Calculated properties

PBEsol gives the (110) surface of rock-salt ScS (space group Fm-3m) (10.9 Å film) an average nearest-neighbor distance ⟨d$_{NN}$⟩ of 2.520 Å, a vertical distance between the film's topmost and bottommost nuclei of 9.311 Å and a minimum atomic pair distance r$_{min}$ of 2.431 Å.
r2SCAN predicts that the (001) surface plane of Pb$_3$Se$_2$Te (space group Immm, No. 71) (19.8 Å film) has an average nearest-neighbor distance ⟨d$_{NN}$⟩ of 3.007 Å, a vertical distance between the film's topmost and bottommost nuclei of 17.73 Å and a minimum atomic pair distance r$_{min}$ of 2.916 Å.
rev-vdW-DF2 predicts that a two-dimensional (2D) nanosheet of ordered Sn$_{0.5}$Ge$_{0.5}$Se (space group P2$_1$/m, No. 11) (1 layer) has an average nearest-neighbor distance ⟨d$_{NN}$⟩ of 2.630 Å, a thickness d from the bottommost to the topmost atom of 8.430 Å, a lattice parameter a of 4.056 Å and a lattice parameter b of 4.434 Å.
PBEsol predicts that the (001) surface of SrZrO3 (space group Pnma) (5.8 Å film) has an average nearest-neighbor distance ⟨d$_{NN}$⟩ of 2.079 Å, a vertical distance between the film's topmost and bottommost nuclei of 4.708 Å and a minimum atomic pair distance r$_{min}$ of 1.932 Å.
PBE predicts that the (11$\bar{2}$0) surface plane of vanadium niobium nitride (VNbN$_2$) (space group P3m1, No. 156) (7.8 Å film) has an average nearest-neighbor distance ⟨d$_{NN}$⟩ of 1.911 Å, a vertical distance between the film's topmost and bottommost nuclei of 6.537 Å and a minimum atomic pair distance r$_{min}$ of 1.829 Å.
PBE+D3(BJ) gives a two-dimensional (2D) nanosheet of AuAsP$_2$Se$_7$ (space group C2, No. 5) (1 layer) an average nearest-neighbor distance ⟨d$_{NN}$⟩ of 2.247 Å, a thickness d from the bottommost to the topmost atom of 3.670 Å, a lattice parameter a of 6.338 Å and a lattice parameter b of 8.285 Å.
PBEsol predicts that the (0001) surface plane of trigonal YOF (6.3 Å film) has an average nearest-neighbor distance ⟨d$_{NN}$⟩ of 2.273 Å, a vertical distance between the film's topmost and bottommost nuclei of 4.526 Å and a minimum atomic pair distance r$_{min}$ of 2.252 Å.
PBEsol gives the (100) surface plane of sodium zinc phosphide (NaZnP) (space group P4/nmm, No. 129) (6.0 Å film) an average nearest-neighbor distance ⟨d$_{NN}$⟩ of 2.560 Å, a vertical distance between the film's topmost and bottommost nuclei of 4.295 Å and a minimum atomic pair distance r$_{min}$ of 2.291 Å.
PBE gives the (001) surface plane of MnP-type VAs (space group Pnma, No. 62) (9.4 Å film) an average nearest-neighbor distance ⟨d$_{NN}$⟩ of 2.450 Å, a vertical distance between the film's topmost and bottommost nuclei of 8.816 Å and a minimum atomic pair distance r$_{min}$ of 2.409 Å.
PBEsol gives the (110) surface plane of intermetallic NiCuAl$_2$ (space group P4/mmm, No. 123) (6.1 Å film) an average nearest-neighbor distance ⟨d$_{NN}$⟩ of 2.468 Å, a vertical distance between the film's topmost and bottommost nuclei of 4.237 Å and a minimum atomic pair distance r$_{min}$ of 2.386 Å.
PBE gives the (010) surface plane of ordered Sc$_{0.5}$In$_{0.5}$N (space group Cmmm, No. 65) (4.6 Å film) an average nearest-neighbor distance ⟨d$_{NN}$⟩ of 2.205 Å, a vertical distance between the film's topmost and bottommost nuclei of 2.404 Å and a minimum atomic pair distance r$_{min}$ of 2.100 Å.
PBEsol gives the (100) surface of orthorhombic NiGe (space group Pnma) (8.0 Å film) an average nearest-neighbor distance ⟨d$_{NN}$⟩ of 2.348 Å, a vertical distance between the film's topmost and bottommost nuclei of 7.188 Å and a minimum atomic pair distance r$_{min}$ of 2.310 Å.
PBEsol predicts that the (101) surface plane of barium iridium phosphide (BaIr$_2$P$_2$) (space group I4/mmm, No. 139) (7.5 Å film) has an average nearest-neighbor distance ⟨d$_{NN}$⟩ of 2.470 Å, a vertical distance between the film's topmost and bottommost nuclei of 6.447 Å and a minimum atomic pair distance r$_{min}$ of 2.237 Å.
PBE gives the (010) surface plane of tungsten molybdenum nitride (W$_2$MoN$_3$) (space group Cm, No. 8) (8.6 Å film) an average nearest-neighbor distance ⟨d$_{NN}$⟩ of 2.122 Å, a vertical distance between the film's topmost and bottommost nuclei of 7.086 Å and a minimum atomic pair distance r$_{min}$ of 2.077 Å.
PBE+D3(BJ) gives a sheet of MgSn3O4 (space group Amm2) (1 layer) an average nearest-neighbor distance ⟨d$_{NN}$⟩ of 2.104 Å, a thickness d from the bottommost to the topmost atom of 2.387 Å, a lattice parameter a of 3.917 Å and a lattice parameter b of 7.552 Å.
PBE predicts that the (100) surface plane of niobium molybdenum silicide (NbMoSi$_4$) (space group Cmmm, No. 65) (6.9 Å film) has an average nearest-neighbor distance ⟨d$_{NN}$⟩ of 2.587 Å, a vertical distance between the film's topmost and bottommost nuclei of 4.659 Å and a minimum atomic pair distance r$_{min}$ of 2.527 Å.
PBEsol predicts that the (10-10) surface of V2AlC MAX phase (space group P63/mmc) (5.0 Å film) has an average nearest-neighbor distance ⟨d$_{NN}$⟩ of 2.142 Å, a vertical distance between the film's topmost and bottommost nuclei of 6.222 Å and a minimum atomic pair distance r$_{min}$ of 1.977 Å.
PBE predicts that the (010) surface plane of potassium copper arsenide (K$_2$CuAs) (space group Cmcm, No. 63) (19.1 Å film) has an average nearest-neighbor distance ⟨d$_{NN}$⟩ of 2.827 Å, a vertical distance between the film's topmost and bottommost nuclei of 18.31 Å and a minimum atomic pair distance r$_{min}$ of 2.294 Å.
PBEsol predicts that the (100) surface plane of titanium vanadium oxide (TiVO$_4$) (space group P$\bar{4}$2$_1$m, No. 113) (9.1 Å film) has an average nearest-neighbor distance ⟨d$_{NN}$⟩ of 1.824 Å, a vertical distance between the film's topmost and bottommost nuclei of 8.784 Å and a minimum atomic pair distance r$_{min}$ of 1.739 Å.
PBEsol predicts that the (10$\bar{1}$0) surface plane of intermetallic CoAu$_3$Cu$_2$Sn$_6$ (space group P$\bar{3}$m1, No. 164) (10.8 Å film) has an average nearest-neighbor distance ⟨d$_{NN}$⟩ of 2.611 Å, a vertical distance between the film's topmost and bottommost nuclei of 9.701 Å and a minimum atomic pair distance r$_{min}$ of 2.413 Å.
PBEsol predicts that the (111) surface plane of Mo (6.3 Å film) has an average nearest-neighbor distance ⟨d$_{NN}$⟩ of 2.595 Å, a vertical distance between the film's topmost and bottommost nuclei of 5.019 Å and a minimum atomic pair distance r$_{min}$ of 2.509 Å.
LDA gives the (010) surface of ZrTiSi4 (space group Pmmn) (5.4 Å film) an average nearest-neighbor distance ⟨d$_{NN}$⟩ of 2.486 Å, a vertical distance between the film's topmost and bottommost nuclei of 3.791 Å and a minimum atomic pair distance r$_{min}$ of 2.352 Å.
PBE gives the (001) surface plane of tantalum vanadium carbide (Ta$_2$VC$_3$) (space group Immm, No. 71) (9.3 Å film) an average nearest-neighbor distance ⟨d$_{NN}$⟩ of 2.115 Å, a vertical distance between the film's topmost and bottommost nuclei of 7.705 Å and a minimum atomic pair distance r$_{min}$ of 2.071 Å.
PBEsol gives a (11$\bar{2}$0)-oriented film of ordered Ga$_{0.5}$Al$_{0.5}$N (about 8 Å thick, with Sc for the outermost Ga) an average nearest-neighbor distance ⟨d$_{NN}$⟩ of 1.884 Å, a thickness d from the bottommost to the topmost atom of 6.710 Å and a nearest-neighbour distance from a substitution site to the rest of the slab of 2.009 Å.